At the r²SCAN level, IrLaYZn (F-43m) shows a permittivity at 633 nm (ε1) of 1.4 and a permittivity at 633 nm (ε2) of 9.8.
At the r²SCAN level, GeLaZn₁₁ (C2/m) shows a permittivity at 633 nm (ε1) of -20 and a permittivity at 633 nm (ε2) of 39.
According to r2SCAN+rVV10, C₂₀H₂₀F₆O₄PS₁₂ (P-1) has a permittivity at 633 nm (ε1) of 3.6 and a permittivity at 633 nm (ε2) of 0.12.
At the r²SCAN level, BaIrRhSi₂ (I-4m2) shows a permittivity at 633 nm (ε1) of -0.95 and a permittivity at 633 nm (ε2) of 13.
According to r²SCAN, Mg₇SrZn₅ (Imm2) has a permittivity at 633 nm (ε1) of -25 and a permittivity at 633 nm (ε2) of 21.
At the r²SCAN level, Bi₂CaPd₅ (Immm) shows a permittivity at 633 nm (ε1) of -4.5 and a permittivity at 633 nm (ε2) of 17.
At the r²SCAN level, Al₅Ca₅Sn (P-6m2) shows a permittivity at 633 nm (ε1) of 1.4 and a permittivity at 633 nm (ε2) of 22.
At the r²SCAN level, Mg₉SrZn₃ (C2/m) shows a permittivity at 633 nm (ε1) of -24 and a permittivity at 633 nm (ε2) of 18.
According to r²SCAN, C₂GaHf₄Se (P-6m2) has a permittivity at 633 nm (ε1) of 1.8 and a permittivity at 633 nm (ε2) of 18.
According to r²SCAN, InLa₂Zn (P4/mmm) has a permittivity at 633 nm (ε1) of -0.73 and a permittivity at 633 nm (ε2) of 22.
At the r2SCAN+rVV10 level, Pt₄Sb₄Sr₃ (Immm) shows a permittivity at 633 nm (ε1) of 0.90 and a permittivity at 633 nm (ε2) of 9.4.
According to r²SCAN, GeNiSe (Pca2₁) has a permittivity at 633 nm (ε1) of 16 and a permittivity at 633 nm (ε2) of 34.